DFT results

A neutral O interstitial defect (Oᵢ) in trigonal Au₇In₆Sb₂ [P-3m1, No. 164] (45-atom simulation cell, with respect to the elemental phases) was studied in HSE06 hybrid DFT (remark: doubtful: it includes the strain energy of another functional's geometry), where its defect formation enthalpy ΔHf equals -1.09 eV.
Within r2SCAN meta-GGA, a neutral Ba-site vacancy (VBa) (site 1 of 3) in rhombohedral LiBa₅Nb₄O₁₅ [R-3m, No. 166] (25-atom simulation cell, with respect to the elemental phases) is found to have a defect formation enthalpy ΔHf of 6.99 eV.
A neutral Ru-on-Cu antisite defect (RuCu) in tetragonal NbRu₂Cu [P4/mmm, No. 123] (calculated in a cell of 32 atoms) was studied in r2SCAN+SOC, where its density of states N(E) averaged over approximately EF ± 0.4 eV equals 0.827 states/eV per atom.
Within r2SCAN meta-GGA, a neutral N vacancy (next to 1 Al, 2 Ga and 1 Y) in YGaAl2N4 [Pm] (32-atom cell, from the pure elements) is found to have a defect formation enthalpy ΔHf of 3.18 eV.